Task: estimate the GFN1-xTB (tight binding) result for niobium disulfide (NbS2) (space group P-3m1).
Answer: elastic stiffness coefficient c13 53.82 GPa, elastic stiffness coefficient c33 211.7 GPa, elastic stiffness coefficient c44 19.44 GPa and isotropic Poisson ratio (VRH) 0.324